Calculated properties

According to DFT-r2SCAN, the point defect Ti_Cu in chalcopyrite CuInS2 (with 10% titanium) (remark: doubtful: the moment doesn't fit the electron count, so bands are partly filled on this k-mesh) has a total magnetization of the cell of 2.037 μB and a maximum local spin moment of 1.414 μB.
At the GAM level, chalcopyrite CdSnSb2 shows a cell volume per atom of 38.3 Å³ per atom.